Simulation summary

HSE06 gives VSiC2 [R3m] a calculated bandgap energy of 0.00 eV.
LDA gives tetragonal Zn5Al2 [I4/mmm] (pressurized to 2.5 GPa) an average volume per atom of 14.3 Å³/atom.